First-principles data

CdZnSSe (No. 160) by PBEsol => average volume per atom 23.4 Å3/atom